crystal & space group & case & functional & remark & result \\
\hline
wurtzite AlN & P63mc & B on Al's site next to a vacancy of N, charge -1, C1 symmetry & RPBE at r2SCAN's lattice & - & mean B–N distance (defect B to 2 N neighbours) 1.542 Å \\
gaseous SiOBr & - & name: bromooxosilicon & binary-encounter-Bethe (BEB) theory on G0W0 levels//ωB97X-D3(BJ) & not checked against measurements & electron energy at the ionization cross section maximum 70 eV \\
amorphous Ga2O3 & - & O atom (bonded to 3 Ga; 2.59 Å from the defect) at an O vacancy with one H 2.6 Å away (charge -1; as H on metal; the missing O was bonded to 4 Ga; the metals nearest to the vacant site are Ga at 1.5 Å, Ga at 1.8 Å, Ga at 2.3 Å, Ga at 2.3 Å and Ga at 3.3 Å) & r²SCAN & not checked against measurements; a learned potential made the glass; metals trap two of the electrons; without the cell's charged background, about 0.2 eV higher per unit of positive charge; with the core hole its sign may differ & ΔE$_{B}$(O 1s, initial state) with respect to the pristine-film O average -0.11 eV; O 1s binding energy shift without final-state effects, relative to the same atom in the absence of the defect -0.04 eV \\
Rh(C2H4)2Cp adsorbed on Rh(211) precovered with 1.7 (Cp) per nm² & - & slab area 1.78 × 10⁻¹⁴ cm² per cell & rev-vdW-DF2 & this method missed its lab check on clean surfaces; the search may have missed a lower arrangement of the layer & formation energy (against Rh(C2H4)2Cp(g)) -2.68 eV; change in adsorbate binding energy from the clean surface (positive = weakened, negative = strengthened) 0.30 eV \\
regular Si atom (as a self-trapping site) near the interface of SiO2 on Si(001) (model 3) & - & 4.1 Å into the amorphous SiO2 from interface 2, at a site bonded to 4 O, Fermi level at the VBM of Si & HSE06 & one site in one model; not checked against measurements & charge-state 0 formation energy measured from the as-built neutral site 0.00 eV \\
MeOH adsorbed on fluorinated bixbyite In2O3(111), with 10.1 F per nm² & - & coverage 0.56 per nm², intact & r2SCAN+rVV10 & one of several forms of this termination & sum of the net atomic Bader charges over the adsorbate 0.09 e; adsorption-induced vacuum level shift -0.38 eV \\
2H-WSe2 (P63/mmc) with O on 6.25% of the Se sites (2.0×10²¹ cm⁻³) & - & bulk layered crystal, periodic array of neutral dopants, at the undoped r2SCAN+rVV10 lattice, no spin-orbit coupling & r2SCAN on r2SCAN+rVV10 geometries & not checked against measurements & doping-induced shift of the lowest level of the split conduction band edge -0.075 eV; spectral weight carried by the lowest level arising from the conduction-band-edge splitting 9 %; doping-induced shift of the second-lowest level of the split conduction band edge 0.074 eV; spectral weight of the second-lowest CBM-derived level 48 %; energy shift due to doping of the third-lowest-lying level of the split conduction band bottom 0.163 eV; weight of the third-lowest level split from the CBM 16 % \\
β-Si$_{3}$N$_{4}$(10$\bar{1}$0) (4.5 NH$_{2}$/nm², 4.5 NH/nm²) & - & surface Si atom (bonded to 3 N, and to O of the adsorbate; 1.7 Å below the adsorbate-free surface's top heavy atom) beside reacted O2 (split into O (on Si) and H2NO (with NH2 from the slab, with no bond to the surface)), surface concentration Γ = 0.76 nm⁻² & HSE06 ΔSCF on r2SCAN+rVV10 geometries & its lab check passed, but had no case like this; other products may be lower & BE(Si 2p3/2) relative to E$_{vac}$ of the surface prior to adsorption (single-line experimental calibration) 105.26 eV; Si 2p3/2 CLS relative to the substrate component -0.33 eV \\
(111) surface of germanium with one H atop every top-layer Ge atom & - & etch step (*Ge)Si(OH)3 + H(g) → *Ge• + SiH(OH)3(g) (H• breaking the last Si-Ge back bond, from the Si side), periodic surface cell, 1.25 nm² in area & HSE06-D3(BJ)//r2SCAN+rVV10 with a ωB97M-V cluster correction & not checked against measurements & ΔE$_{r}$ from isolated reactants to desorbed products -1.09 eV; reaction energy with products still adsorbed, relative to the separated reactants -1.40 eV; desorption energy (E$_{des}$) of the gas-phase product 0.31 eV \\
Ru(acac)3* → Ru(CH$_{3}$C(O)CHC(CH$_{2}$)O)(acac)2* + H* on CH$_{3}$-modified Ru(10$\bar{1}$5) (CH$_{3}$ coverage 4.1 nm⁻²) & - & 1.69 nm² cell, acac: acetylacetonate & r2SCAN+rVV10//rev-vdW-DF2 & the same calculation in rev-vdW-DF2 missed its lab check on clean surfaces' barriers; any barrier to entering the layer is left out & transition-state energy relative to the gas-phase reactant -3.02 eV \\
interstitial H near the HfO$_{2}$/In-terminated InP(001) interface & - & 1.3 Å into the InP from interface 2, the lower cation-terminated (001) face of InP against HfO2, bonded to 1 O at charge +1, bonded to 1 Hf + 1 In at charge -1, Fermi level at the VBM of InP, against H2 molecules & HISS & one site in one model; not checked against measurements & formation energy of the defect with charge q = 0 1.80 eV \\
monoclinic ZrO$_{2}$ & - & As substitutional on O (AsO), 3-fold O site, q = +5, relaxed to an off-site As_i–V_O-like geometry & r²SCAN & - & distance of the arsenic atom from its nominal lattice position 1.76 Å \\
bare (111)-oriented nickel surface & - & ordered monolayer of the carboxylic acid C12H25NO2 (R-COOH → RCOO* + ½ H2, R = 11-aminoundecyl), surface density 5.5 molecules per nm², 2 in each cell & rev-vdW-DF2 & this kind of calculation missed its lab check; such changes were mostly too negative & change in work function after coating (Δφ) -2.31 eV \\
a perfect crystal of bcc Mo & - & pulled normal to (431) at 0 K with the lateral lattice held and no shear, in its smallest cell, which allows no slip, tension positive & RPBE & - & normal stress σ at a strain of 0% -0.2 GPa; normal stress σ at a strain of 3% 10.5 GPa; normal stress σ at a strain of 6% 18.8 GPa; normal stress σ at a strain of 9% 25.4 GPa; normal stress σ at a strain of 12% 30.4 GPa; normal stress σ at a strain of 15% 33.9 GPa \\
A-type La$_{2}$O$_{3}$ & - & Cu substitutional on La (CuLa), spin magnetic moments of 2 and 1 μB in charge states +2 and +1, respectively & r²SCAN & it has rearranged away from the named sites; the same atoms are lower as another defect; one charge would lose its carrier to a band; such values missed their lab check & effective phonon energy ħΩ in charge state +2, along the +2/+1 configuration coordinate 15 meV; Franck–Condon shift d$_{FC}$ in charge state +1, from the geometry of charge state +2 0.48 eV; electron–phonon coupling strength (Huang–Rhys factor) in charge state +1, from the geometry of charge state +2 14; effective phonon energy ħΩ in charge state +1, along the +2/+1 configuration coordinate 20 meV; emission linewidth at 0 K for electron capture by the +2 charge state 0.36 eV \\
symmetric Σ9 (221)[1$\bar{1}$0] tilt boundary with Ru-for-Ni substitution in NiAl (CsCl prototype) & - & solute coverage of 4.06 nm⁻² & LAK + Landauer transport & the same calculation in r2SCAN missed its lab check on pure metals' clean boundaries; a lower structure may exist; the solute hardly binds there; the solute's site lies off the boundary plane; may not be converged & RA_doped − RA_clean 0.020 fΩ m²; areal resistance 1.20 fΩ m²; mean electron reflectivity 55.9 %; Landauer conductance divided by cross-sectional area 0.4659 ×10¹⁵ S/m² \\